With HSE06 on r2SCAN geometries, we obtain for a Ga atom (bonded to 5 O at 1.88 to 2.00 Å) in a-InGaZnO₄ at a low density of 5.53 g/cm³ (quenched, defect-free, sample ID 4) (remark: such values missed their lab check; a learned potential made the glass; the sign means little, as η is near 1) a nuclear quadrupole coupling constant C_Q of ⁷¹Ga of 6.5 MHz.